Calculated properties

| Formula | Symmetry | Method | Result |
|---|---|---|---|
| La$_3$ZrBi$_2$Sb$_3$ | P6$_3$/mcm, no. 193 | r²SCAN+rVV10 | density 8.14 g/cm³; energy above competing phases -20 meV/atom; cohesive energy 4.76 eV/atom; states at Fermi level 0.38 per eV per atom |
| DyMoB$_4$ | Pbam, no. 55 | r2SCAN meta-GGA | density 7.92 g/cm³; energy above competing phases -42 meV/atom |
| Rb2(IO3)(NO3) | Pc | r²SCAN+rVV10 | density 4.02 g/cm³; cohesive energy 3.57 eV/atom |
| Y2ScTc2Si3 | Cmcm | r2SCAN meta-GGA | density 5.50 g/cm³; cohesive energy 5.60 eV/atom; states at Fermi level 0.802 per eV per atom |
| CsCd$_2$AsI$_2$ | P$\bar{4}$m2, no. 115 | r²SCAN+rVV10 | density 5.10 g/cm³; energy above competing phases 23 meV/atom; cohesive energy 2.40 eV/atom |
| Ti2ReC3 | P63/mmc | r2SCAN meta-GGA | density 8.81 g/cm³; cohesive energy 7.20 eV/atom; states at Fermi level 0.354 per eV per atom |
| SnSeS | R-3m | rev-vdW-DF2 | density 5.04 g/cm³ |
| BeAl$_2$Te$_4$ | I$\bar{4}$, no. 82 | r²SCAN+rVV10 | density 4.74 g/cm³; energy above competing phases -5 meV/atom; cohesive energy 3.57 eV/atom |
| Li8Ca3MgF16 | P4/nmm | r2SCAN meta-GGA | density 2.93 g/cm³; energy above competing phases 30 meV/atom; cohesive energy 4.79 eV/atom |
| Cs$_2$(NH$_2$)F | Cm, no. 8 | r2SCAN meta-GGA | density 3.88 g/cm³; energy above competing phases 19 meV/atom; cohesive energy 3.15 eV/atom |
| AsPS$_3$ | R3m, no. 160 | r²SCAN+rVV10 | density 3.49 g/cm³; energy above competing phases 236 meV/atom; cohesive energy 3.15 eV/atom |
| K$_2$GeBr$_6$ | Fm$\bar{3}$m, no. 225 | r2SCAN meta-GGA | density 3.71 g/cm³; energy above competing phases 60 meV/atom; cohesive energy 2.72 eV/atom |
| K2AuNbO4 | Amm2, orthorhombic | r²SCAN+rVV10 | density 5.69 g/cm³; energy above competing phases 23 meV/atom; cohesive energy 5.10 eV/atom |
| TlBa2Ta3O10 | P4/mmm | r2SCAN meta-GGA | density 8.02 g/cm³; energy above competing phases 30 meV/atom; cohesive energy 6.67 eV/atom |
| Rb$_2$Li$_2$HfSe$_4$ | C2/m, no. 12 | r2SCAN meta-GGA | density 4.89 g/cm³; energy above competing phases 7 meV/atom; cohesive energy 3.87 eV/atom |
| RbCuZnI$_6$ | P2, no. 3 | r²SCAN+rVV10 | density 4.48 g/cm³; energy above competing phases 83 meV/atom; cohesive energy 2.31 eV/atom |